Simulation summary

reaction Cu(Me-amd)* + H* → Cu* + HMe-amd* on Cu(111), HMe-amd: N,N'-dimethylacetamidine, Me-amd: N,N'-dimethylacetamidinate / r2SCAN+rVV10//rev-vdW-DF2 (remark: the same calculation in rev-vdW-DF2 missed its lab check; the saddle is only one stage's, and another may be higher; DFT didn't follow the whole path) / activation energy relative to the separately adsorbed reactants 0.94 eV
step in which adsorbed CH$_2$CHCCH$_2$ and adsorbed O react to give adsorbed CH$_2$CCHCH and adsorbed OH on Rh(111) / rev-vdW-DF2 (remark: this method missed its lab check) / activation energy relative to the separately adsorbed reactants 1.44 eV
step in which adsorbed CHCHCCH and adsorbed O react to give adsorbed CHCCHC and adsorbed OH on Ru(10$\bar{1}$1) / RPBE//rev-vdW-DF2 / activation energy relative to the separately adsorbed reactants 1.42 eV
hfac* + HCOOH* → Hhfac* + HCOO* on Ir(211), Hhfac: hexafluoroacetylacetone (enol), hfac: hexafluoroacetylacetonate / RPBE//rev-vdW-DF2 / activation energy relative to the separately adsorbed reactants 0.50 eV
reaction Ti(CH3CH(CH3)O)4(NH2)* + H* → Ti(CH3CH(CH3)O)3(NH2)* + CH3CH(CH3)OH* on N/Ti-terminated TiN(100) / rev-vdW-DF2 (remark: this method missed its lab check; the saddle is only one stage's, and another may be higher; the barrier may be too low, as DFT didn't follow the whole path; DFT didn't follow the whole path) / activation energy relative to the separately adsorbed reactants 1.41 eV
the reaction Mo(Cp)* + O* → Mo(cyclo[CCHCHCHCH])* + OH* on Mo(111) / RPBE//rev-vdW-DF2 / activation energy relative to the separately adsorbed reactants 1.33 eV
step in which adsorbed CH$_3$CH(C)NCHC and adsorbed O react to give adsorbed CH$_3$C(C)NCHC and adsorbed OH on Ni(111) / rev-vdW-DF2 (remark: this method missed its lab check) / activation energy relative to the separately adsorbed reactants 0.89 eV
surface reaction Mo(NH)F$_3$(ads) + H(ads) → Mo(NH)F$_2$(ads) + HF(ads) on Mo/N-terminated β-Mo$_2$N(001) / rev-vdW-DF2 (remark: this method missed its lab check) / activation energy relative to the separately adsorbed reactants 2.35 eV
NiCl$_2$* + SiI$_3$* → NiCl* + SiClI$_3$* on NiSi$_2$(111) (Si termination) / rev-vdW-DF2 (remark: this method missed its lab check; only an estimate, as no saddle converged; the top lies below the separated reactants or products) / activation energy relative to the separately adsorbed reactants 0.18 eV
reaction Nb(N(CH3)2)* + H* → Nb* + HN(CH3)2* on Si-terminated NbSi2(10-12) / r2SCAN+rVV10//rev-vdW-DF2 (remark: the same calculation in rev-vdW-DF2 missed its lab check) / activation energy relative to the separately adsorbed reactants 1.92 eV
reaction of adsorbed H$_2$ with adsorbed Cl to give adsorbed HCl and adsorbed H on the (111) surface of Al$_3$Sc terminated by both Al and Sc / r2SCAN+rVV10//rev-vdW-DF2 (remark: the same calculation in rev-vdW-DF2 missed its lab check) / activation energy relative to the separately adsorbed reactants 1.35 eV
the reaction CH2NC* + O* → CHNC* + OH* on Co(0001) / RPBE//rev-vdW-DF2 / activation energy relative to the separately adsorbed reactants 1.49 eV
the reaction Ni(CH2CHCH2)(Cp)* + H* → Ni(Cp)* + CH3CHCH2* on Al/Ni-terminated NiAl(110) / RPBE//rev-vdW-DF2 (remark: the path may rise further; only an estimate, as no saddle converged) / activation energy relative to the separately adsorbed reactants 1.02 eV
reaction Ta(N(CH3)2)* + H* → Ta* + HN(CH3)2* on N-terminated ε-TaN(10-11) / rev-vdW-DF2 (remark: this method missed its lab check; the saddle is only one stage's, and another may be higher; DFT didn't follow the whole path) / activation energy relative to the separately adsorbed reactants 2.33 eV
IrCl(CO)$_3$_ads + Al_ads → Ir(CO)$_3$_ads + AlCl_ads on (Al,Ir)-terminated IrAl(110) / rev-vdW-DF2 (remark: this method missed its lab check; only an estimate, as no saddle converged) / activation energy relative to the separately adsorbed reactants 0.05 eV
reaction TiHCl$_3$* + H* → TiCl$_3$* + H$_2$* on Al-terminated Al$_3$Ti(110) / r2SCAN+rVV10//rev-vdW-DF2 (remark: the same calculation in rev-vdW-DF2 missed its lab check; the saddle is only one stage's, and another may be higher; DFT didn't follow the whole path) / activation energy relative to the separately adsorbed reactants 0.93 eV
the reaction CoCp(CO)2* + H* → Co(CO)2* + CpH* on Al/Co-terminated CoAl(110) / optB88-vdW//rev-vdW-DF2 (remark: the same calculation in rev-vdW-DF2 missed its lab check; the program warned about an electronic state; only an estimate, as no saddle converged) / activation energy relative to the separately adsorbed reactants 1.47 eV
step in which adsorbed C$_2$H$_5$ and adsorbed O react to give adsorbed C$_2$H$_4$ and adsorbed OH on W(110) / RPBE//rev-vdW-DF2 / activation energy relative to the separately adsorbed reactants 1.37 eV
reaction Si$_2$H$_6$* + I* → SiH$_3$SiH$_2$* + HI* on Si-terminated tetragonal MoSi$_2$(112) / optB88-vdW//rev-vdW-DF2 (remark: the same calculation in rev-vdW-DF2 missed its lab check) / activation energy relative to the separately adsorbed reactants 1.16 eV
conversion of SiH$_4$* + F* to SiH$_3$* + HF* on the Si termination of C49-TiSi$_2$(021) (cell axes a < c < b) / RPBE//rev-vdW-DF2 (remark: a lower path, on which other bonds change too, may exist) / activation energy relative to the separately adsorbed reactants 1.38 eV
the reaction NH2* + NH* → NH3* + N* on Hf/N-terminated HfN(100) / r2SCAN+rVV10//rev-vdW-DF2 (remark: the same calculation in rev-vdW-DF2 missed its lab check; the program warned about an electronic state; the top lies below the separated reactants or products) / activation energy relative to the separately adsorbed reactants 1.21 eV
reaction Ru(EtCp)* + H* → Ru* + EtCpH* on Al-terminated RuAl(100), EtCpH: 1-ethylcyclopentadiene / RPBE//rev-vdW-DF2 (remark: the saddle is only one stage's, and another may be higher; a much lower path may exist; DFT didn't follow the whole path) / activation energy relative to the separately adsorbed reactants 2.72 eV
elementary step Al(CH$_3$)$_3$* + TiF$_4$* → Al(CH$_3$)$_3$F* + TiF$_3$* on the Al-terminated (110) surface of γ-TiAl / rev-vdW-DF2 (remark: this method missed its lab check; a much lower path may exist; only an estimate, as no saddle converged; further bonds break past the saddle) / activation energy relative to the separately adsorbed reactants 1.76 eV